DFT results

rVV10 run on HfZrSSe2Te (P1) finished: bulk modulus K = 31 GPa
DFT (r2SCAN) run on KGeO3 (P4mm), on the lattice of KSnO3 finished: ⟨dNN⟩ = 2.055 Å, mean bond length between the Ge site and its 5 nearest neighbours = 1.925 Å
DFT (r2SCAN) run on Cu2Au2Ag (C2/c), +1.5% biaxial strain in the (001) plane finished: longest Ag bond length in the first coordination shell = 2.904 Å, (001) out-of-plane strain = -1.734 %
DFT (r2SCAN) run on Rb2Na2ZrS3Se (P1) (remark: without LO-TO splitting) finished: highest Γ-point phonon frequency = 386 cm⁻¹